Compound  Space group  Case  Functional  Remark  Surface energy σ [J/m²]  measured
In5P2Sb3  Imm2  (100) surface, 4.4 Å film  PET-MAD-S 1.6 (machine-learned potential)  -  0.44  -
LuGaO3  R3c  (11-20) surface, 5.4 Å film  DFT (PBE)  -  0.99  -
(010) PdSeS surface  Pca2_1  5.7 Å thick layer  PET-OMAD-S (machine-learned potential)  -  0.87  -
(11-20) ordered CuTe0.5Se0.5 surface  P-6m2  10.1 Å thick layer  r2SCAN+SOC  doubtful: it includes the strain energy of another functional's geometry  0.24  -
(110) tin disulfide surface  I-42d  11.7 Å thick layer  WC  -  0.60  -
(11-20) RhPt surface  R-3m  9.5 Å thick layer  DFT (PBEsol)  -  2.51  -
(110) TiNbC2 surface  P4/mmm  6.6 Å thick layer  DFT (PBEsol)  -  1.70  -
(100) orthorhombic platinum silicide surface  -  8.4 Å thick layer  optB88-vdW  doubtful: it includes the strain energy of another functional's geometry  1.60  -
WMoSi4  C2/m  (100) surface, 8.1 Å film  DFT (PBE)  -  2.28  -
(110) NaCl-type thorium monosulfide surface  -  8.0 Å thick layer  DFT-LDA  -  1.61  -
beta-tin-type InSb  I-4m2  (100) surface, 8.7 Å film  DFT (PBEsol)  -  0.42  -
(100) Al3PAs2 surface  I-4m2  10.0 Å thick layer  r2SCAN+D3(BJ)  doubtful: it includes the strain energy of another functional's geometry  1.06  -
(001) AgCu surface  C2/m  8.6 Å thick layer  r2SCAN meta-GGA  -  1.18  -
(110) beta-tin surface  -  6.2 Å thick layer  MACE-MPA-0 (machine-learned potential)  -  0.48  Sn (I41/amd): mean surface energy 0.673 J/m² (at melting point, in vacuum, zero creep)
TaWN2  P-6m2  (11-20) surface, 4.4 Å film  PET-OMat-S (machine-learned potential)  -  2.15  -
(11-20) ordered CdS0.5Se0.5 surface  R3m  8.6 Å thick layer  MACE-MPA-0 (machine-learned potential)  -  0.27  -